Computed values

## Pd2Al3 (P-3m1), free-standing 0.44 nm diameter [10-10] nanowire, 7 atoms per repeat, as Al4Pd3, 300 K, current along the wire
DFT-r2SCAN results
remark: not checked against measurements; partly reconstructed from the ideal cut; magnetic here, unlike the bulk, perhaps spuriously; another spin state competes
conductance in the ballistic limit: 1.49 G₀
G_ballistic/A: 0.758 ×10¹⁵ S/m²
ballistic conductance per unit area normalised by its bulk value: 1.38
(σ/τ)/(σ/τ)_bulk at equal constant τ: 1.36
percentage of ballistic conductance carried by majority-spin electrons: 66 %